Calculated properties

We ran RPBE//rev-vdW-DF2 on the decomposition step of surface-bound cyclic CH2CH2CH2CHCH to cyclic CH2CH2CHCHCH plus adsorbed H on Al/Co-terminated CoAl(110) and found that its forward barrier E_a,fwd, referenced to the adsorbed reactant is 0.60 eV and its E_TS − E(gas-phase reactant) is 0.40 eV.
We ran HSE06 on r²SCAN geometries on In2O3 (Ia-3) with H on 2.08% of the O sites (9.5×10²⁰ cm⁻³) (periodic array of neutral dopants, at the undoped r2SCAN lattice, no spin-orbit coupling) (remark: this method missed its lab check) and found that its calculated ΔE_g (undoped host, same electron density, jellium background) is -0.108 eV, its absorption-edge blueshift for the pristine host with as many added electrons and a uniform compensating background is 1.134 eV, its m*_opt (undoped host + jellium, same electron concentration) is 0.368 m_0 and its unscreened free-carrier plasma energy of the undoped crystal with as many electrons and a uniform neutralising background is 1.89 eV.
We ran binary-encounter-Bethe (BEB) theory on Hartree-Fock orbitals with an ωB97M-V threshold on gaseous SiHCl (name: chlorosilylene) (remark: not checked against measurements) and found that its E(σ_max) for electron-impact ionization is 60 eV.
When a free-standing (0001) film of 6 cation layers cut from wurtzite (P63mc) AlN (2×2 cell, with 4 × (Cl⁻ added on the positive face and H⁺ added on the negative face) per 33 Å² cell) is calculated with r²SCAN+rVV10 (remark: not checked against measurements; unsure, as the film's gap is nearly or fully closed in r2SCAN+rVV10; rough), the energy of an S = 1 state with respect to the S = 0 state is 1.7 eV.
We ran HSE06 on r²SCAN geometries on an O atom (bonded to 1 In and 2 Zn at 1.86 to 2.16 Å) in amorphous In-Ga-Zn oxide (In:Ga:Zn = 1:3:6) (defect-free, quenched sample 2) (remark: such values missed their lab check; a learned potential made the glass) and found that its C_Q(¹⁷O) is 3.72 MHz.
We ran HSE06 (relaxed in HSE06) on O_i defect in amorphous In-Ga oxide, cation ratio In:Ga = 1:2 (at a site where it rests at charge 0 as a peroxide ion, with O bonded to Ga at 1.82 Å, and O bonded to Ga at 1.81 Å, Ga at 2.22 Å) (remark: a learned potential made the glass; not checked against measurements, and a related check on crystals missed; one site in one model; includes a lasting rearrangement of the glass; a lower form of another sort isn't counted) and found that its (0/-1) defect level below the bottom of the conduction band is 0.79 eV, its (-1/-2) defect level below the bottom of the conduction band is 2.22 eV, its (0/-1) defect level above the top of the valence band is 2.12 eV and its (-1/-2) defect level above the top of the valence band is 0.68 eV.
When m-HfO2 (space group P21/c) with substitutional Gd at 6.25% and Ti at 3.12% of cation sites plus charge-compensating vacancies at 1.56% of O sites (σ = 0, single SQS configuration, Hf29Gd2TiO63) is calculated with r2SCAN meta-GGA (remark: not checked against measurements), the shortest lattice parameter of the pseudocubic cell is 5.145 Å, the b_pc (a_pc ≤ b_pc ≤ c_pc) is 5.195 Å and the longest pseudocubic lattice constant is 5.304 Å.
When the reaction Ga* + 3 F* + 3 CH3COOH(g) → Ga vacancy + Ga(CH3COO)3(g) + 3 HF(g) at a top Ga atom (originally bonded to 3 F and 2 O) on fluorinated β-Ga2O3(010), with 11.6 F per nm² (1.37 nm² cell) is calculated with ωB97M-V//r²SCAN+rVV10 (remark: r2SCAN+rVV10 missed its lab check on which materials etch; the surface is metastable, as it has a lower form), the overall reaction energy, normalised to the number of atoms removed is 4.09 eV.
We ran harmonic transition-state theory on rev-vdW-DF2 on the reaction ring-C6* → chain-C6* on Al/Sc-terminated Al3Sc(111) (chain-C6: a chain of bare carbon atoms, ring-C6: a ring of bare carbon atoms) (remark: this method missed its lab check on barriers) and found that its log10 of the rate constant of the forward reaction in s⁻¹ at 200 °C is -0.9, its log10 of the rate constant of the forward reaction in s⁻¹ at 300 °C is 1.7, its log10 of the rate constant of the forward reaction in s⁻¹ at 400 °C is 3.6 and its common logarithm of the rate constant of the back reaction in s⁻¹ at 300 °C is 6.8.
When the reaction O-[C3H9Si]* + MoCp2H2 → O-MoH(C5H5)2* + [C3H9Si]H (MoCp2H2 = bis(cyclopentadienyl)dihydridomolybdenum) at a full inhibitor layer of (dimethylamino)trimethylsilane (bound by SiMe3(NMe2) + H* → SiC3H9* + C2H7N; 2.7 per nm²) on OH-terminated amorphous Al2O3 (7.2 OH nm⁻²) (1.11 nm² supercell, gas pressure 10 Pa) is calculated with transition-state theory on ωB97M-V//r²SCAN+rVV10 (remark: not checked against measurements; from a constrained structure, not a true saddle; one patch of a glass that a learned potential made; the slab has a lower form; with estimated vibrations), the activation energy for reaction out of the adsorbed state from the Arrhenius equation at 250 °C is 3.39 eV, the log10 of the first-order rate constant for reaction of the adsorbed species, in s⁻¹, at 250 °C is -20.4, the lg(k_rev/s⁻¹), T = 250 °C is -3.0 and the log10 of the reactive sticking probability at 250 °C is -31.1.
We ran HISS on a Si vacancy near the SiO2/4H-SiC interface, with SiO2 on both polar faces (3.8 Å from the SiO2/4H-SiC(000-1) interface (C face, interface 2), on the SiC side, site bonded to 4 C) (remark: one site in one model; the same calculation in HSE06 missed its lab check) and found that its -1/-2 CTL referenced to the 4H-SiC VBM is 2.87 eV and its -2/-3 CTL referenced to the 4H-SiC VBM is 3.37 eV.
We ran HSE06 on r²SCAN geometries on a Zn atom (bonded to 4 O at 1.89 to 2.02 Å) in InGaZnO4 quenched into the amorphous state at 3 K ps⁻¹ (quenched sample no. 1, free of defects) (remark: such values missed their lab check; a learned potential made the glass) and found that its C_Q (e²qQ/h) of ⁶⁷Zn is -12.6 MHz.